DFT results

Compound	System	Functional	Remark	Result
L12 ScPd3	-	RPBE	not checked against measurements	electron-phonon coupling parameter 0.245; transport lambda from the Eliashberg transport spectral function, 2∫α²_trF(ω)/ω dω 0.268; ωln (log-averaged phonon frequency) 12.2 meV
non-crystalline InGaZnO4 formed by cooling at 270 kelvin per picosecond	O atom (bonded to 1 In, 1 Ga and 2 Zn; 3.48 Å from the defect) at interstitial H (charge +1; as a hydroxyl; nearest metals Zn at 2.3 Å, In at 2.5 Å, Zn at 2.8 Å, In at 2.9 Å and Zn at 3.1 Å)	r2SCAN	not checked against measurements; a learned potential made the glass; without the cell's charged background, about 0.2 eV higher per unit of positive charge; with the core hole its sign may differ	initial-state chemical shift of the O 1s binding energy from its mean in the defect-free film 0.65 eV; O 1s binding energy shift in the initial-state approximation, relative to the same atom without the defect 0.49 eV